Simulation summary

DFT (r2SCAN) run on V2CuS4 [F-43m] finished: net moment = 0.43 μB/atom